Calculated properties

Al surface vacancy on CsCl-structured NiAl(111) with Al termination, ideal cut, lowest-energy termination
functional: RPBE + transition-state theory with r2SCAN vibrations
remark: the same calculation in r2SCAN missed its lab check on pure metals' adatoms; this ideal face wouldn't be stable in equilibrium
log10 of the defect's own diffusion coefficient in cm²/s at 300 °C: -10.2
log10 of the surface mass-transport diffusivity δD in cm³/s at 100 °C (stoichiometric crystal): -27.5
log10 of the surface mass-transport diffusivity δD in cm³/s at 300 °C (stoichiometric crystal): -21.1
log10 of the surface mass-transport diffusivity δD in cm³/s at 400 °C (stoichiometric crystal): -19.3

monoclinic gallia, Cᵢ center, charge +2, C1 symmetry, atom: the defect's C, with 2 O and 1 Ga as neighbours
functional: DFT (r2SCAN)
single-atom (Einstein) wavenumber (stiffest axis, with all other atoms held): 1214 cm-1
single-atom (Einstein) wavenumber (middle axis, with all other atoms held): 1096 cm-1
single-atom (Einstein) wavenumber (softest axis, with all other atoms held): 457 cm-1

a free-standing (101) film of 8 cation layers cut from polar orthorhombic (Pca21) ZrO2, polar axis c, with 1 H2O taken up on each face and 1 × (H⁺ taken off on the positive face and H⁺ added on the negative face) per 37 Å² cell
functional: PBEsol on r2SCAN+rVV10 geometries
remark: not checked against measurements
surface energy (mean of both faces, relative to the crystal and free H2O at 0 K): 0.81 J/m²
energy relative to the bulk monoclinic (P21/c) phase and free H2O at 0 K: 285.5 meV per cation
energy of the crystal that it was cut from relative to the bulk monoclinic (P21/c) phase: 52.3 meV per cation
energy change from the bare film (per cell, taking up H2O, negative if favorable): -4.526 eV

hydroxylated monoclinic HfO₂(1̄11) surface with terminal and bridging OH densities of 2.3 and 2.3 nm⁻², respectively, reaction O-H* + Hf(NMe2)4 → O-Hf(NMe2)3* + HNMe2 (first ligand exchange), 1.31 nm² cell
functional: rev-vdW-DF2//r2SCAN+rVV10
remark: r2SCAN+rVV10 missed its lab check on barriers; includes a rearrangement after desorption
overall barrier (largest rise from any state to a later one, desorption included): 0.03 eV

the gas-phase reaction Sn(iPr)(NMe2)3 → SnH(iPr)(NMe2)2 + MeN=CH2
functional: transition-state theory on CCSD(T)//PBE0-D3(BJ)
remark: not checked against measurements
log10 of the high-pressure rate constant in s⁻¹ (200 °C): -13.5
log10 of the high-pressure rate constant in s⁻¹ (300 °C): -8.8
log10 of the high-pressure rate constant in s⁻¹ (400 °C): -5.5

Re(0001) with a terrace F density of 8.6 per nm², etch step *ReF5 + *F → ReF6(g) (the Re is an adatom, and takes F from the terrace), 1.05 nm² cell
functional: r2SCAN+rVV10
Bader charge of the reacting F atom at the transition state: -0.65 e

metallic rhodium (#225), r2SCAN structure
functional: DFT (r2SCAN)
ballistic conductance per area (across the (001) plane): 2.38 ×10¹⁵ S/m²
ballistic conductance per area (across the (110) plane): 2.32 ×10¹⁵ S/m²
ballistic conductance per area (across the (111) plane): 2.21 ×10¹⁵ S/m²

sinoite (disilicon dinitride oxide), migration of the Li interstitial, path: the lowest for long-range travel along one line, charge +1
functional: hybrid DFT (HSE06)
remark: not checked against measurements
migration barrier: 0.10 eV
migration volume (positive if pressure raises the barrier): 5.1 Å³
slope of the migration barrier with tensile biaxial strain in the (001) plane: -63 meV/%
slope of the migration barrier with tensile strain under uniaxial stress along [100]: 13 meV/%

surface reaction Mo(NH)Cl(ads) → Mo(NH)(ads) + Cl(ads) on the Mo/N-terminated (001) plane of β-Mo₂N
functional: harmonic transition-state theory on rev-vdW-DF2
remark: this method missed its lab check on barriers
log10 of the forward rate constant in s⁻¹ (200 °C): 2.1
log10 of the forward rate constant in s⁻¹ (300 °C): 3.9
log10 of the forward rate constant in s⁻¹ (400 °C): 5.2

2H-molybdenum(IV) sulfide, Vac_{Mo}–Vac_{S} pair, 2H polytype, at the measured lattice, charge 0, atom: S with 2 Mo at 2.28 Å, part of the defect
functional: DFT (r2SCAN)
Bader charge of S (ground state): -0.58 e
change in the Bader charge of S (from the perfect crystal): 0.04 e

protonolysis reaction Rh(CH₂CHCH₂)₃ + (CH₃)₂NNH₂ → Rh(CH₃N(CH₃)NH)(CH₂CHCH₂)₂ + CH₃CHCH₂ in the gas phase
functional: PBE0-D3(BJ)//ωB97X-D3(BJ)
remark: the same calculation in ωB97M-V missed its lab check on transition metals' reaction enthalpies
reaction enthalpy at 298 K: 19.2 kJ/mol

the gas-phase ligand exchange HfI4 + Si2H6 → HfHI3 + SiH3SiH2I
functional: transition-state theory with Eckart tunneling on ωB97M-V//ωB97X-D3(BJ)
remark: not checked against measurements
log10 of the reaction probability per collision (100 °C, high-pressure limit): -18.7
log10 of the reaction probability per collision (200 °C, high-pressure limit): -15.8
log10 of the reaction probability per collision (300 °C, high-pressure limit): -13.9
log10 of the reaction probability per collision (400 °C, high-pressure limit): -12.6

single copper adatom on Mo(110) whose surface layer is a quarter Ni
functional: transition-state theory on r2SCAN+rVV10
remark: not checked against measurements; the program warned about an electronic state; the added element's arrangement is assumed
rate per path of hopping in the easiest direction (25 °C): 820 s⁻¹
rate per path of hopping in the easiest direction (100 °C): 67000 s⁻¹
rate per path of hopping in the easiest direction (250 °C): 1e+07 s⁻¹
rate per path of hopping in the easiest direction (400 °C): 1.7e+08 s⁻¹

first transition state in the aqueous cleavage of the Ge-Ge bond of GeF3-GeH3 (a cluster model of germanium) by HF, 3 further explicit waters, etchant at 1 mol/L, associative path; at this point: Ge-F forms and H transfer
functional: B3LYP-D4/C-PCM
Ge-Ge distance (bond to the leaving group): 2.449 Å
magnitude of the imaginary frequency: 125 cm-1
Ge-F distance (forming bond): 2.395 Å
angle between the forming bond and the bond to the leaving group: 80 degrees

non-crystalline TiO₂, reaction Ti-O + H2 → Ti-H + H-O of one molecule with one Ti-O bond, at one 1.82 Å bond picked for a low product, with the attacked Ti bonded to 5 O, and the leaving O to 2 Ti at an angle of 146° to the bond
functional: transition-state theory on r2SCAN+rVV10
remark: not checked against measurements; a learned potential made the glass; other bonds change too; may be several orders of magnitude too high; the search is unsure in glasses with a metal; reducing the cations instead may be far more favourable; the attacked bond doesn't fully break; no tunnelling or back reaction
log10 of the rate constant in s⁻¹ (once the molecule is beside the bond, 25 °C): 1.7
log10 of the rate per bond in s⁻¹ (in equilibrium with the gas at 1 bar, 25 °C): -19.0

copper (#225), Cu-site Ni impurity at the edge dislocation (b = 1/2⟨110⟩), Burgers vector 1/2⟨110⟩, line along ⟨112⟩, glide plane (111), one defect per 8.7 Å of line
functional: DFT (PBEsol)
distance from Ni to its nearest atom (at the core): 2.43 Å
Löwdin charge of Ni (at the core): 0.00 e
distance of its best site from the core's centre: 5.6 Å
excess Voronoi volume of its best site in the clean core: -2.6 %

ordered Hf₀.₅Zr₀.₅O₂ (#65), W_{Zr} center
functional: G0W0 from r2SCAN + r2SCAN relaxation energies
remark: spin-orbit coupling matters here, and is left out; less sure for a partly filled d or f shell; the host's gap may be too narrow; not converged with the cell's size; not checked against measurements
transition level above valence band (+2/+1): 3.13 eV

W (110), bare, reaction Mo(NtBu)2(NMe2)2 → Mo(NtBu)(NMe2)2* + NtBu* (Mo(NtBu)2(NMe2)2 = bis(tert-butylimido)bis(dimethylamido)molybdenum) at a full inhibitor layer of ethanol (bound by EtOH → C2H5O* + ½ H2; 6.7 per nm²), 1.48 nm² cell, gas at 10 Pa
functional: transition-state theory on rev-vdW-DF2//r2SCAN+rVV10
remark: not checked against measurements; a structure isn't fully relaxed; from a constrained structure, not a true saddle; its electronic state is in doubt; the final products' energy is unknown; the inhibitors move aside, over an unknown barrier; with estimated vibrations
log10 of the net rate per site in s⁻¹, ignoring competing reactions (150 °C): -91.6
log10 of the net rate per site in s⁻¹, ignoring competing reactions (250 °C): -75.4
log10 of the net rate per site in s⁻¹, ignoring competing reactions (350 °C): -64.3

amorphous indium gallium oxide with an atomic In:Ga ratio of 3:1, O atom (neighbours Ga at 1.83 Å (which has 4 O), In at 2.09 Å (5 O), In at 2.15 Å (5 O); 3.02 Å from the defect) at an O vacancy (charge 0; the missing O was bonded to 3 In and 1 Ga; nearest metals Ga at 1.5 Å, In at 1.8 Å, In at 2.4 Å, In at 3.3 Å and Ga at 3.3 Å)
functional: r2SCAN with a full core hole
remark: such values missed their lab check; a learned potential made the glass
shift of the onset of the O K-edge absorption (relative to the same atom without the defect): -0.72 eV
shift of the centroid of the O K-edge absorption (relative to the same atom without the defect): 0.03 eV

4H-SiC (P63mc), interstitial Ti
functional: DFT (r2SCAN)
remark: the spin is unsure; a lower state may be missing
unpaired electrons (charge +4): 0.0
unpaired electrons (charge +3): 1
unpaired electrons (charge +2): 2
unpaired electrons (charge +1): 3
unpaired electrons (charge 0): 2
local moment on the Ti atom (charge +3, in its PAW sphere): 0.62 μB

COOH(ads) → CO(ads) + OH(ads) on TaSi₂(101̄2) with Si termination
functional: rev-vdW-DF2
remark: not checked against measurements
reaction energy (each species adsorbed separately): -0.90 eV

2×1-reconstructed Si(100) with both atoms of each dimer terminated by one H apiece, reaction Si-H* + MoOF4 → Si-(MoOF4·H)*, 1.18 nm² cell, gas at 10 Pa
functional: transition-state theory on optB88-vdW//r2SCAN+rVV10
remark: r2SCAN+rVV10 missed its lab check on sticking probabilities; an electron probably moves on adsorption; with estimated vibrations
log10 of the rate constant of the reaction from the adsorbed state in s⁻¹ (250 °C): 2.8

rhombohedral yttrium oxyfluoride (#166), Si_{F} center
functional: DD-RSH-CAM
remark: this charge state isn't settled
distance from the Si atom to its nearest neighbour, O (charge -1): 1.88 Å
displacement of the Si atom from the lattice site (charge -1): 1.71 Å
distance from the Si atom to its nearest neighbour, Y (charge -2): 2.51 Å
displacement of the Si atom from the lattice site (charge -2): 0.29 Å
distance from the Si atom to its nearest neighbour, Y (charge -3): 2.54 Å
displacement of the Si atom from the lattice site (charge -3): 1.53 Å

gaseous Mo(iPrCp)2H2, name: dihydridobis(isopropylcyclopentadienyl)molybdenum
functional: ωB97M-V//ωB97X-D3(BJ)
remark: the ion is at best metastable
Mo 4d share of the extra electron's orbital in the relaxed anion: 64 %
C 2p share of the extra electron's orbital in the relaxed anion: 33 %
root-mean-square radius of the extra electron's orbital in the relaxed anion: 2.0 Å